{"compound": "Sc4YAlN6 (scandium yttrium aluminum nitride)", "space_group": "Amm2", "method": "DFT-PBEsol", "volume [Å³/atom]": 11}
{"compound": "half-Heusler TaRuSb", "method": "DFT-HSE06", "computed band gap [eV]": 1.3}
{"compound": "BaSrIn4S4Se4", "space_group": "C222", "system": "4 GPa", "method": "DFT-HSE06", "remark": "without LO-TO splitting", "highest zone-center phonon frequency [cm-1]": 368}
{"compound": "TiIrAs (titanium iridium arsenide)", "space_group": "F-43m", "system": "with the lattice vectors of TiCoAs", "method": "DFT-HSE06", "computed smallest direct gap [eV]": 2.870}
{"compound": "La-Ir-Ni compound La2Ir2Ni", "space_group": "Immm", "system": "+3% biaxial strain parallel to (001)", "method": "DFT-r2SCAN", "lattice constant a [Å]": 4.406, "lattice constant b [Å]": 5.845, "lattice constant c [Å]": 8.433, "density [g/cm³]": 11.02, "mean distance to the nearest neighbour [Å]": 2.728, "shortest distance from Ni to its first shell of neighbours [Å]": 2.611}
{"compound": "Mg6TeS5", "space_group": "Cm", "method": "B3PW91", "computed band gap [eV]": 3.7}
{"compound": "InFeB2O6", "space_group": "R-3", "system": "-2% uniaxial strain parallel to [11-20]", "method": "MACE-MPA-0 (machine-learned potential)", "remark": "not the ground state", "volume [Å³/atom]": 10}
{"compound": "W-Nb-Ru-Cu compound WNbRuCu", "space_group": "P2/m", "method": "MACE-MPA-0 (machine-learned potential)", "formation energy [eV/atom]": 0.1}
{"compound": "La3SnO (lanthanum tin oxide)", "space_group": "Pm-3m", "method": "SevenNet-l3i5 (machine-learned potential)", "bulk modulus [GPa]": 61}
{"compound": "InGa2AlAs4", "space_group": "Pmm2", "system": "-1.6% biaxial strain in the (001) plane", "method": "DFT-r2SCAN", "lowest optical phonon at the zone centre (negative if imaginary) [cm⁻¹]": 55.36}
{"compound": "In2LuAlS6", "space_group": "R3", "method": "DFT-r2SCAN", "volume [Å³/atom]": 21}
{"compound": "CsMg4P2As", "space_group": "P4/mmm", "method": "DFT-PBEsol", "bulk modulus [GPa]": 30}
{"compound": "WS3 (tungsten trisulphide)", "space_group": "P6/mmm", "method": "DFT-HSE06", "computed band gap [eV]": 0.0}
{"compound": "ZrMoCN", "space_group": "P-6", "method": "MACE-MPA-0 (machine-learned potential)", "shear modulus (Hill average) [GPa]": 61.77, "Young's modulus (Hill average) [GPa]": 169.9, "elastic constant C11 [GPa]": 270.8, "elastic constant C12 [GPa]": 195.7, "elastic constant C13 [GPa]": 182.9, "elastic constant C33 [GPa]": 409.3}
{"compound": "Be2CdSe3 (beryllium cadmium selenide)", "space_group": "Cc", "method": "MACE-MPA-0 (machine-learned potential)", "volume [Å³/atom]": 21}
{"compound": "BeZn2SeTe2", "space_group": "P3m1", "method": "PBEsol+D3", "mean electron effective mass [m_e]": 0.13}
{"compound": "CoIrSb2Te2", "space_group": "P21", "method": "DFT-PBEsol", "formation energy [eV/atom]": -0.3}
{"compound": "CaSnTe2 (calcium tin telluride)", "space_group": "R-3m", "method": "DFT (LDA)", "remark": "doubtful: it includes the strain energy of another functional's geometry", "formation energy [eV/atom]": -0.9}
{"compound": "InAl2P2As", "space_group": "Cm", "method": "TPSSh", "computed smallest direct gap [eV]": 2.279}
{"compound": "BeCd3Se2Te2", "space_group": "C2", "method": "DFT-r2SCAN", "longitudinal speed of sound in a polycrystal [km/s]": 3.705, "transverse speed of sound in a polycrystal [km/s]": 1.882, "elastic Debye temperature [K]": 206.0}
{"compound": "ordered W0.25Mo0.75Se2", "space_group": "P-6m2", "system": "-0.75% uniaxial strain parallel to [11-20]", "method": "r2SCANh", "computed band gap [eV]": 1.4}
{"compound": "As3AlN4", "space_group": "R3m", "method": "DFT-r2SCAN", "density [g/cm³]": 3.952, "mean distance to the nearest neighbour [Å]": 1.921, "lattice constant a [Å]": 3.016, "lattice constant c [Å]": 49.26, "mean distance from the As site to its 4 nearest neighbours [Å]": 2.236}
{"compound": "Cu3Au-type PtNi3", "system": "-1% biaxial strain parallel to (110)", "method": "DFT-PBEsol", "net magnetic moment [μB/atom]": 0.6, "measured": "unstrained PtNi3 (Cu3Au type, Pm-3m): saturation moment per atom 0.415 μB (0 K, ordered state)"}
{"compound": "ordered In0.25Ga0.75N", "space_group": "P-4m2", "system": "+2.25% uniaxial strain parallel to [100]", "method": "DFT-PBEsol", "energy relative to the unstrained cell [meV/atom]": 4.161, "uniaxial stress, positive in tension [GPa]": 5.066}